Simulation summary

r2SCAN run on Ge atom dissolved interstitially in amorphous SiBCN with 8% H content, charge +4, mean over cells' lowest sites (remark: this method missed its lab check; the glass is a bond-switching model; the guest binds to a flaw of the glass in some cells; charge or spin leaves the guest in some cells) finished: shortest interatomic distance from Ge = 1.87 angstrom
PBEsol ΔSCF on r2SCAN+rVV10 geometries run on clean GaAs(110) surface, Si atom (in H2ISi; bonded to 2 H and I, and to As of the surface) of reacted SiH2I2 (split into H2ISi (on As) and I (on Ga)), coverage 0.74 per nm² (remark: not checked against measurements; other products may be lower) finished: EB(Si 2p3/2) − EB(Si 2p3/2, Si bonded to 2 H and 2 I in SiH2I2 gas) = -1.92 eV
HSE06 run on cubic BAs (space group F-43m), chromium dopant on a boron site, net spin 2 μB at charge +1 and 3 μB at charge 0 (remark: may be a broken-symmetry spin state; such values missed their lab check) finished: emission linewidth at 0 K for electron capture by the +1 charge state = 0.12 eV
r2SCAN molecular dynamics run on monolayer of MoS2, one impact of a neutral 25 eV F atom, incident along the normal, aimed at a point 0.1 Å from the highest Mo atom, on a line that passes 1.77 Å from S at the top and 1.80 Å from S at the top, slab at 0 K, depths below the host's highest atom, negative above it (remark: one trajectory, not a mean) finished: kinetic energy of the projectile at t = 25.1 fs = 2.56 eV, kinetic energy of the projectile at t = 32.8 fs = 8.47 eV, kinetic energy of the projectile at t = 39.5 fs = 8.49 eV, kinetic energy of the projectile at t = 46.4 fs = 8.11 eV, kinetic energy of the projectile at t = 60.6 fs = 7.33 eV, kinetic energy of the projectile at t = 68 fs = 7.16 eV
PBEsol at r2SCAN's lattice run on rhombohedral perovskite LaAlO3, complex of a hydrogen interstitial and a hydrogen interstitial, charge 0, Ci symmetry, local vibrational mode: the 2nd highest of 5, a hindered rotation of H2, far from harmonic finished: harmonic frequency = 1732 cm⁻¹
HSE06 run on Si, complex of a sodium interstitial and a substitutional gold atom, charge +1, spin 1/2, about Cs symmetry, nucleus: Si with 4 Si at 2.35 to 2.47 Å and 1 Na at 2.77 Å, 4.46 Å from the atom with the most spin, mean of 2 alike (remark: the ground state is unsure) finished: net spin within the atom's Voronoi cell = 0.015 electrons, s-orbital spin population in the atom's PAW sphere = 0.001 electrons, site-projected net spin of p character (PAW sphere) = 0.006 electrons
r2SCAN molecular dynamics run on Ge(100)-(2×1), with one Cl on each dimer atom, recoil ejection of Ge from the surface, kick along the outward normal to the Ge atom, which has 4 Ge-Ge bonds to the surface and lies 3.28 Å below the highest atom, 1.28 nm² cell at 0 K, one trajectory after a recoil of 10.42 eV finished: local magnetic moment in the atomic spheres of the Ge at 100.35 fs = 0.00 Bohr magnetons, local magnetic moment in the atomic spheres of the Ge at 120.03 fs = 0.33 Bohr magnetons, local magnetic moment in the atomic spheres of the Ge at 141.93 fs = 0.40 Bohr magnetons, local magnetic moment in the atomic spheres of the Ge at 171.52 fs = 0.50 Bohr magnetons, local magnetic moment in the atomic spheres of the Ge at 202.78 fs = 0.59 Bohr magnetons, local magnetic moment in the atomic spheres of the Ge at 238.51 fs = 0.66 Bohr magnetons
a collision-limit estimate on ωB97M-V//PBE0-D3(BJ) run on gas-phase reaction Nb(SiH3)F4 → NbF4 + SiH3 (remark: not checked against measurements) finished: maximum possible log10 k∞ at 200 °C, k∞ in s⁻¹ = -0.9, maximum possible log10 k∞ at 300 °C, k∞ in s⁻¹ = 2.4, maximum possible log10 k∞ at 400 °C, k∞ in s⁻¹ = 4.7